Calculations on the (111) surface plane of Mg23 Sr6 (space group Fm-3m, #225) (top layer Mg (out of 3 Mg), then Mg) with r²SCAN yield a vacuum work function of 3.4 eV. Calculations on BiCmCl₆ (space group C2, #5) with r2SCAN+rVV10 yield a calculated bandgap of 3.8 eV. Calculations on the (10-11) surface plane of V₂CAs MAX phase (top layer V, then C and, on the other side, top layer As, then V and C) with r²SCAN yield a mean surface energy γ of 1.79 J/m^2 and an azimuthally averaged mean surface stress (tensile > 0) of 2.7 N/m. With r2SCAN+rVV10, we obtain for a random alloy of CuAlTe1.792S0.208 (space group I-42d) a mean atomic volume of 26 Å³ per atom. With r²SCAN, we obtain for the (101) surface plane of Au2 Zr1 (space group I4/mmm, #139) (top layer Au, then Zr) an outward shift δz of outer Au atoms with respect to mid-slab of -0.05 Å. With r²SCAN, we obtain for B on Si's site next to P on Si's site in HfSiO4 (space group I41/amd) a metastable acceptor ionization energy (-/0) of 5.96 eV and a metastable E(2-/-) - E_VBM of 4.28 eV. With r2SCAN with HSE06 band edges, we obtain for Zr incorporated on the La sublattice (Zr_La) in Ca2 La1 Nb1 O6 (space group R3, #146) (growth conditions most conducive to defect formation) (remark: further charges may be stable) a midgap formation energy of -0.97 eV. Calculations on Cu incorporated on the Mg sublattice (Cu_Mg) in B8 MgTe with r2SCAN+rVV10 with HSE06 band edges (remark: further charges may be stable) yield an emission FWHM at 300 K for electron capture in charge state 0 of 0.28 eV. Calculations on the (01-12) surface of Bi10Se3 (space group R-3m) (ending in Se over Bi, Bi, Bi and Bi) with r2SCAN+rVV10 yield an outward shift δz of outer Se atoms with respect to mid-slab of -0.43 Å. Calculations on a small hole polaron in C2 Li1 O2 (space group C2/m, #12) with r²SCAN yield a self-trapping energy of 0.39 eV. With HSE, we obtain for a Si–Ca defect pair (Si_Al–Ca_Al) in wurtzite AlN (space group P6₃mc, #186) a total magnetisation (charge state +1) of 1 μB and a total magnetisation (charge state 0) of 0 μB. Calculations on Rh incorporated on the W sublattice (Rh_W) in 2H-WSe₂ (space group P6₃/mmc, #194) with HSE yield an E(0/+) - E_VBM of 0.55 eV, a donor ionization energy (0/+) of 0.97 eV, an acceptor ionization energy (-/0) of 0.81 eV and an E_CBM - E(-/0) of 0.71 eV.